We ran DFT-PBEsol on the (001) surface plane of SiGe (Pnnm) (7.9 Å slab, dangling bonds saturated with H) and found that its valence band maximum below the vacuum level is 4.58 eV. We ran N12-SX on the (100) surface plane of Ba$_{2}$SbSnP (P2$_{1}$/m) (22.1 Å thick) and found that its valence band maximum below the vacuum level is 2.76 eV. When the (101) surface plane of iron indium sulfide (I$\bar{4}$2m) (9.9 Å thick) is calculated with DFT-r2SCAN, the valence band maximum below the vacuum level is 5.12 eV. We ran DFT-HSE06 on the (010) surface of In4AlPSb4 (Imm2) (11.2 Å film) and found that its valence band maximum below the vacuum level is 4.83 eV. We ran DFT-PBEsol on the (010) surface of RbC (Pnma) (7.0 Å film) and found that its valence band maximum below the vacuum level is 3.07 eV. We ran HSEsol on the (010) surface of CdZnO2 (Pna21) (13.7 Å film) and found that its valence band maximum below the vacuum level is 6.67 eV. When the (11$\bar{2}$0) surface plane of Mg$_{2}$Cd$_{3}$S$_{3}$Te$_{2}$ (R3m) (4.3 Å thick) is calculated with WC, the valence band maximum below the vacuum level is 5.84 eV. When the (10$\bar{1}$0) surface plane of MgSc$_{2}$SnO$_{6}$ (P$\bar{3}$m1) (5.8 Å thick) is calculated with DFT-r2SCAN, the valence band maximum below the vacuum level is 5.79 eV. When the (010) surface of CaLaAgSe3 (P21/m) (8.3 Å film) is calculated with DFT (LDA), the valence band maximum below the vacuum level is 5.95 eV. We ran HSE12s on the (11$\bar{2}$0) surface plane of LaNiO$_{6}$I (P312) (5.2 Å thick) and found that its valence band maximum below the vacuum level is 6.90 eV. We ran SG4 on a (010) thin film of Ga$_{3}$Al$_{2}$NP$_{4}$ (around 8 Å in thickness, indices relative to the ordered structure's axes, outermost P exchanged for Sb) and found that its valence band maximum below the vacuum level is 4.73 eV. When a (10$\bar{1}$1) thin film of strontium oxide (thickness of about 15 Å, with substitution of the outermost O by Se) is calculated with r2SCAN-L, the valence band maximum below the vacuum level is 6.28 eV. We ran DFT-PBEsol on the (11$\bar{2}$0) surface plane of SrGeTeO$_{6}$ (P312) (7.6 Å thick) and found that its valence band maximum below the vacuum level is 6.78 eV. When the (11$\bar{2}$0) surface plane of HfZr$_{2}$S$_{6}$ (P$\bar{3}$m1) (9.4 Å thick) is calculated with DFT-PBEsol, the valence band maximum below the vacuum level is 5.12 eV. We ran DFT-PBEsol on the (110) surface plane of La$_{3}$AgO$_{6}$ (P2/m) (9.5 Å thick) and found that its valence band maximum below the vacuum level is 5.44 eV. When the (11$\bar{2}$0) surface plane of LuBiO$_{3}$ (R3c) (11.8 Å thick) is calculated with DFT-PBEsol, the valence band maximum below the vacuum level is 5.62 eV. When the (001) surface plane of MgZrN$_{2}$ (Pnma) (11.1 Å thick) is calculated with DFT-PBEsol, the valence band maximum below the vacuum level is 3.71 eV. When the (11-20) surface of BaZnSn (P63/mmc) (4.6 Å film) is calculated with DFT-HSE06 (remark: doubtful: this k-mesh is coarse for a metal), the valence band maximum below the vacuum level is 3.20 eV. We ran r2SCAN+SOC on the (100) surface plane of K$_{3}$F$_{2}$Br (Immm) (10.7 Å thick) and found that its valence band maximum below the vacuum level is 5.06 eV. We ran HISS on the (11$\bar{2}$0) surface plane of KZnP (P6$_{3}$/mmc) (10.1 Å thick) and found that its valence band maximum below the vacuum level is 4.51 eV. We ran HISS on the (11$\bar{2}$0) surface plane of RbMgCrBr$_{6}$ (P312) (6.6 Å thick) and found that its valence band maximum below the vacuum level is 8.08 eV. When the (101) surface plane of Rb$_{2}$TeAt$_{6}$ (I4/m) (13.5 Å thick) is calculated with MS1, the valence band maximum below the vacuum level is 5.60 eV. We ran DFT-r2SCAN on the (100) surface of IrSbAs (P21/c) (11.6 Å film) and found that its valence band maximum below the vacuum level is 4.92 eV. We ran revTPSS on the (110) surface plane of silver metaborate (I$\bar{4}$2d) (8.2 Å thick) and found that its valence band maximum below the vacuum level is 5.56 eV.